formula  space group  case  method  remark  top zone-centre optical mode [cm^-1]
HfRh2Zn  I4/mmm  on the lattice of TaRh2Zn  r²SCAN  without LO-TO splitting  212
CsLiSnF6  P312, trigonal  on the lattice of CsLiTiF6  PBEsol  without LO-TO splitting  554
SrScZn2Ga2  P-3m1, trigonal  -  PBEsol  without LO-TO splitting  226
Rh7Ga  Fm-3m, cubic  +2.4% uniaxial strain along [001], other dimensions held  r²SCAN  without LO-TO splitting  249